[r2SCAN+rVV10] OH-terminated α-cristobalite SiO2(101) with 4.9 single Si-OH groups per nm², band of the bend of OH bonded to Si (mixed with the Si-O stretch of OH bonded to Si; motion of the slab's own bonds; the lower in wavenumber of 2 such; 4 modes per cell) at the reacting site after the step O-H* + HfCp2Cl2 → O-Hf(C5H5)2Cl* + HCl, cell area 1.6 nm² (remark: the product may have lower forms): share of the assigned vibration in the band = 51 %